Calculated properties

orthorhombic Ag3 Li1 O2 in Ibam, (001) biaxial strain, ε = +1.5%; DFT-PBEsol; energy relative to the unstrained cell: 2.220 meV/atom; mean in-plane stress, positive in tension: 1.944 GPa
cubic Mo1 O6 Pb2 Ti1 in Fm-3m; DFT-PBEsol (remark: doubtful); spin polarisation near the Fermi level: 10.05 %; largest spin moment on one atom: 0.258 μB